{"compound": "CuIn2AsSe2", "space_group": "I-4m2", "system": "+3% (001) biaxial strain, out-of-plane dimension fixed", "method": "BEEF-vdW", "lowest zone-center optical phonon frequency (negative if imaginary) [1/cm]": 43.07}
{"compound": "Au6InSn", "space_group": "Fm-3m", "method": "PBEsol", "remark": "without LO-TO splitting", "top zone-centre optical mode [1/cm]": 141}
{"compound": "In5NP4", "space_group": "R3m", "system": "-3% strain applied along the [0001] axis", "method": "SevenNet-0 (machine-learned potential)", "remark": "without LO-TO splitting", "top zone-centre optical mode [1/cm]": 469}
{"compound": "Sr3MgAg2", "space_group": "P4/mmm", "method": "PET-MAD-S 1.6 (machine-learned potential)", "lowest zone-center optical phonon frequency (negative if imaginary) [1/cm]": 48.97}